MnAg<sub>2</sub>SnTe<sub>4</sub> (No. 121); r2SCAN meta-GGA; ΔE<sub>f</sub>: -0.3 eV atom⁻¹
ordered SnS<sub>0.5</sub>Se<sub>1.5</sub> (No. 2); rev-vdW-DF2; ΔE<sub>f</sub>: -0.3 eV atom⁻¹
TiNb6Ga (Amm2); r2SCAN meta-GGA; ΔE<sub>f</sub>: -0.1 eV atom⁻¹
MgHgZn2Te2Se2 (C2); HSE06 hybrid DFT; ΔE<sub>f</sub>: -0.7 eV atom⁻¹